oxygen diffusion along the coincidence-site-lattice interface between iridium (111) and nitrogen-terminated TiN(111) (periodic interface cell with 16:13 surface cells, 13.9° between the lattices, TiN strain 0.8% × 0.8%) was studied in RPBE (remark: the same calculation in r2SCAN missed its lab check; an idealized interface; metastable, as the host can rebuild around the defect; some host atoms leave their sites in the lowest form), where its interstitial O migration energy along [-101] equals 1.55 eV and its interstitial O migration energy along [1-21] equals 1.55 eV.